Simulation summary

r2SCAN gives MgZrTi2C in P4/mmm a real part of the dielectric function at 633 nm of 3.0 and a dielectric loss factor ε″ at 633 nm wavelength of 20.

r2SCAN gives orthorhombic ZrRuB4 (zirconium ruthenium boride) in Pbam, No. 55 a real part of the dielectric function at 633 nm of 4.3 and a dielectric loss factor ε″ at 633 nm wavelength of 20.

r2SCAN gives HfCo6P4 in P-6m2 a real part of the dielectric function at 633 nm of 9.3 and a dielectric loss factor ε″ at 633 nm wavelength of 21.

r2SCAN gives orthorhombic Rh5Ge3 (rhodium germanide) in Pbam, No. 55 a real part of the dielectric function at 633 nm of -0.05 and a dielectric loss factor ε″ at 633 nm wavelength of 27.

r2SCAN gives orthorhombic Mg-Ga-Al compound MgGaAl14 in Amm2, No. 38 a real part of the dielectric function at 633 nm of -61 and a dielectric loss factor ε″ at 633 nm wavelength of 17.

r2SCAN predicts that rhombohedral Ca-Rh-Al compound Ca2RhAl3 in R-3m, No. 166 has a real part of the dielectric function at 633 nm of -6.3 and a dielectric loss factor ε″ at 633 nm wavelength of 15.

r2SCAN gives tetragonal Mo-Mn-Pt compound MoMnPt2 in P4/mmm, No. 123 a real part of the dielectric function at 633 nm of 4.1 and a dielectric loss factor ε″ at 633 nm wavelength of 33.

r2SCAN gives Y2Cu4SnGe3 in P-4m2 a real part of the dielectric function at 633 nm of 2.5 and a dielectric loss factor ε″ at 633 nm wavelength of 22.

r2SCAN gives Hf6ZnAl2 in P-62m a real part of the dielectric function at 633 nm of -0.04 and a dielectric loss factor ε″ at 633 nm wavelength of 25.

r2SCAN gives La3RuAl in P-1 a real part of the dielectric function at 633 nm of -3.1 and a dielectric loss factor ε″ at 633 nm wavelength of 21.

r2SCAN gives Ca2PdAu3 in Pmm2 a real part of the dielectric function at 633 nm of 0.20 and a dielectric loss factor ε″ at 633 nm wavelength of 7.0.

r2SCAN gives Sc3Pd2Ga in P4/mmm a real part of the dielectric function at 633 nm of -3.2 and a dielectric loss factor ε″ at 633 nm wavelength of 12.